First-principles data

Task: estimate the r²SCAN+rVV10 result for BaP₃ (C2/m).
Answer: density 3.89 g/cm³, energy above competing phases -41 meV/atom and cohesive energy 4.07 eV/atom

Task: estimate the r2SCAN meta-GGA result for spinel CuAl₅S₈.
Answer: density 3.06 g/cm³, energy above competing phases -11 meV/atom and cohesive energy 4.43 eV/atom
In the lab, Cu0.5Al2.5S4 (alloy, spinel, Fd-3m) shows a density of 3.06 g/cm³ (X-ray density).